DFT results

We ran ωB97M-V//ωB97X-D3(BJ) on the gas-phase abstraction Ir(EtCp)(cod) + OH → Ir(cyclo[C(CH2CH2)CHCHCHCH])(cod) + H2O (cod: 1,5-cyclooctadiene) (remark: this method missed its lab check on activation energies) and found that its activation enthalpy at 298 K (from separated reactants, doublet path) is -16.1 kJ/mol.
We ran ωB97M-V//ωB97X-D3(BJ) on the HfFCl<sub>2</sub>⁺ + Cl + 2e⁻ channel in electron ionization of gaseous HfFCl<sub>3</sub> (remark: not checked against measurements) and found that its thermochemical threshold energy at 0 K is 13.11 eV.
We ran r²SCAN on HSE06 geometries on a pair made of substitutional nitrogen and substitutional gold in Si (charge +1, spin 1/2, about C1 symmetry, nucleus: Si with 4 Si at 2.35 to 2.36 Å, 7.84 Å from the atom with the most spin) (remark: the isotropic part lacks core polarization) and found that its isotropic ²⁹Si hyperfine coupling a is -18.5 MHz and its axial ²⁹Si hyperfine coupling b (A∥ = a + 2b) is -4.27 MHz.
We ran r2SCAN meta-GGA on an O atom (bonded to 1 Ga and 2 Zn; 3.90 Å from the defect) at an O vacancy holding one H (charge -1; as H on metal; the missing O was bonded to 3 In and 1 Zn; nearest metals Zn at 1.6 Å, In at 1.9 Å, In at 2.4 Å, In at 2.4 Å and Ga at 3.5 Å) in amorphous InGaZnO4 (remark: such values missed their lab check; a learned potential made the glass; metals trap two of the electrons, and in HSE06 such forms are almost never as stable as charge +1) and found that its quadrupole coupling C_Q of ¹⁷O is 5.83 MHz and its field-gradient asymmetry η is 0.41.
We ran rev-vdW-DF2 on a single Ge_Si defect 0.4 Å beneath the Si-terminated NbSi<sub>2</sub>(10-12) surface (remark: this method missed its lab check on pure metals) and found that its substitution energy (Ge taken from solid Ge, Si returned to solid Si) is -0.20 eV and its segregation energy (from the like site 4.1 Å deep, negative if this site is favored) is -0.58 eV.
We ran CCSD(T)//ωB97X-D3(BJ) on the gas-phase dissociative ionization e⁻ + Mg(SiH3)Cl → Mg(SiH3) + Cl⁺ + 2 e⁻ (remark: not checked against measurements) and found that its thermochemical threshold energy at 0 K is 17.78 eV.
When an ordered monolayer of the silanetriol C12H25F3O3Si (O-H* + R-Si(OH)3 → O-Si(OH)2R* + H2O, R = 12,12,12-trifluorododecyl) on hydroxylated (0001) surface of α-quartz SiO<sub>2</sub> (geminal silanols, 9.7 OH/nm²) (areal density 4.87 nm⁻², 1-molecule supercell) is calculated with rev-vdW-DF2 (remark: this kind of calculation missed its lab check; the silanes aren't cross-linked; includes a rearrangement of the surface), the monolayer thickness (from the uncoated surface's top atom to the molecules', not counting H) is 16.2 Å.
When gaseous BMe(OMe) (name: methoxo(methyl)boron) is calculated with r²SCAN-D4//ωB97X-D3(BJ) (remark: not checked against measurements), the vertical ionization energy is 7.50 eV, the adiabatic ionization energy is 5.86 eV, the adiabatic electron affinity is -0.02 eV and the anion vertical detachment energy is 0.21 eV.
We ran LAK on r²SCAN geometries on a Zn atom (bonded to 4 O; 3.49 Å from the defect) at interstitial H (charge +1; as a hydroxyl; nearest metals In at 2.3 Å, Zn at 2.5 Å, In at 2.6 Å, Zn at 3.0 Å and In at 3.1 Å) in amorphous 2:1:3 indium-gallium-zinc oxide (remark: such values missed their lab check; a learned potential made the glass) and found that its quadrupole coupling C_Q of ⁶⁷Zn is 34.6 MHz.
We ran r²SCAN-D4//ωB97X-D3(BJ) on the gas-phase dissociative ionization e⁻ + Zr(OtBu) → Zr + OtBu⁺ (rearranged) + 2 e⁻ (remark: not checked against measurements; an atom's spin-orbit lowering may be too small) and found that its thermochemical threshold energy at 0 K is 10.78 eV.
We ran transition-state theory on PBEsol with r²SCAN+rVV10's prefactor on a single Cu adatom on a pseudomorphic Cu overlayer one atomic layer thick on W(110) (remark: not checked against measurements; the added element's arrangement is assumed) and found that its rate per path of hopping in the easiest direction (25 °C) is 3.2e+07 s⁻¹, its rate per path of hopping in the easiest direction (100 °C) is 3e+08 s⁻¹, its rate per path of hopping in the easiest direction (250 °C) is 3.8e+09 s⁻¹ and its rate per path of hopping in the easiest direction (400 °C) is 1.6e+10 s⁻¹.
We ran r²SCAN+rVV10 on a free-standing HfO<sub>2</sub> slab (parent phase: non-polar orthorhombic Pbcn, orientation: (001), cation layers: 4) (Miller indices referred to a 4.9 × 5.7 × 5.2 Å cell, clean surface) (remark: not checked against measurements) and found that its spacing between cation layers 1 and 2 (counted from the surface, mean of both faces) is 2.550 Å and its spacing between cation layers 2 and 3 (counted from the surface, mean of both faces) is 2.650 Å.